r²SCAN run on silicon solute at the Σ7 CSL symmetric tilt boundary (321)[-111] in fcc copper, 0.96 nm² per solute atom (remark: not checked against measurements) finished: surface segregation energy from a substitutional site in bulk Cu, solute at its most stable site on either fracture surface (negative if bound) = -0.42 eV